compound, system, method, remark, result
NH3_ads + I_ads → NH2_ads + HI_ads on the ScSi(010) surface (axes c < a < b) terminated by both Sc and Si, -, r²SCAN+rVV10//rev-vdW-DF2, not checked against measurements, reaction energy at infinite separation of the adsorbed species 1.84 eV
"fluorinated bixbyite In2O3(111), with 3.4 F per nm²", "ligand transfer F* + HCOOH → HCOO* + HF, which hands HCOO to a top In atom (originally bonded to 3 O and 3 F), 1.78 nm² cell", HSE06-D3(BJ)//r²SCAN+rVV10, not checked against measurements; the ligand ends on another atom, "overall reaction energy, separated reactants to separated products -0.65 eV"
reaction HfHCpCl* → HfHCl* + (Cp)* on Hf/N-terminated HfN(100), -, r²SCAN+rVV10//rev-vdW-DF2, this method puts whole depositions too far uphill, reaction energy at infinite separation of the adsorbed species 0.86 eV
the reaction Al(CH3)2Cl* → Al(CH3)2* + Cl* on Al/Cu-terminated θ-CuAl2(101), -, optB88-vdW//rev-vdW-DF2, this method puts whole depositions too far uphill, reaction energy at infinite separation of the adsorbed species 0.13 eV
CH3NH2* → CH3NH* + H* on the Al-terminated NiAl(100) surface, -, rev-vdW-DF2, not checked against measurements, reaction energy at infinite separation of the adsorbed species -0.87 eV
amorphous SiBCN with 8% H (modelled as Si28B24N54C8H10), "reaction Si-C + CH3OH → Si-OCH3 + H-C of one molecule with one Si-C bond, at one 1.9 Å bond picked as typical, with the attacked Si bonded to 2 N and 2 C, and the leaving C to 2 B and 2 Si at angles of 95°, 115° and 130° to the bond", r²SCAN on r²SCAN+rVV10 geometries, the same calculation in r2SCAN+rVV10 missed its lab check on reaction energies; the glass is a bond-switching model; other bonds change too; this glass's gap and easiest reactions may be those of defects; the attacked bond doesn't fully break, reaction energy relative to the gas-phase molecule and the pristine glass (negative = exothermic) 2.92 eV
CH2CHCHCH* → CHCHCHCH* + H* on the Al-terminated Ni2Al3(10-11) surface, -, r²SCAN+rVV10//rev-vdW-DF2, not checked against measurements, reaction energy at infinite separation of the adsorbed species 0.34 eV
otherwise bare Ge(001)-(2×1), "reaction CH3* → CH2* + H* (decomposition of an adsorbed fragment; the group's H moves to a surface Ge atom that is bonded to its site, and its C atom bonds to a surface Ge atom that is bonded to its site) at neighbouring atoms of two dimers in one row (Ge-CH3 and Ge-H), periodic surface cell, 2.56 nm²", HSE06-D3(BJ)//r²SCAN+rVV10, not checked against measurements, reaction energy (ΔE_rxn) 0.59 eV